Simulation summary

Calculations on Sr2Mg3Si4 in C2/m with r²SCAN yield an interband ε2 (3 eV) of 17 and an interband ε2 (5 eV) of 7.0.